First-principles data

MoW (Cmme), +3% equibiaxial strain in (100) by CHGNet 0.3.0 (machine-learned potential) → cell volume per atom 16.4 A^3/atom
Ru2VTa (P4/mmm) by DFT-PBEsol → cell volume per atom 14.3 A^3/atom